Within r²SCAN, SrIrGe2 (C2/c) is found to have a lattice constant a of 4.530 Å, a lattice constant b of 17.42 Å and a lattice constant c of 4.318 Å.
Zr substituting for Ti in TiTa2Nb5 (I4/mmm) (1 in 4) was studied in r²SCAN, where its lattice constant a equals 4.678 Å, its lattice constant c equals 13.21 Å, its mean distance from the doped site to its 8 nearest neighbours equals 2.911 Å and its change in volume per atom equals 0.904 %.
UAsS (I4/mmm, #139) was studied in r²SCAN, where its density of states within about 0.4 eV of the Fermi level equals 0.804 states/eV per atom, its spin polarisation near the Fermi level equals 80.09 % and its largest spin moment on one atom equals 2.384 μB. Experimentally, UAsS (P4/nmm) has an ordered moment of 1.14 μB (for U, neutron diffraction).
Hf4ZrS9Te (P3m1, #156) was studied in rVV10, where its density of states within about 0.4 eV of the Fermi level equals 0.220 states/eV per atom.
Within MACE-MPA-0 (machine-learned potential), MoSi2-type Ti2Pd(101) surface (I4/mmm, #139) (thickness t = 8.8 Å) is found to have a surface energy of 1.98 J/m².
Neutral Zn on the Ag site (Zn_Ag) (site 2 of 3) in SrAg6Zn6 (C2/m, #12) (26-atom supercell, referenced to the pure elements) was studied in HSE06 (remark: doubtful: it includes the strain energy of another functional's geometry), where its defect formation energy equals -0.05 eV.
MgZn5STe3Se2 (Pm, #6) was studied in PBEsol, where its energy of formation equals -0.60 eV per atom.
Ge on the Si site (Ge_Si) in Mg2Pd3Si (R-3m, #166) (1 in every 4 substituted) was studied in r²SCAN, where its substitution energy equals 0.36 eV.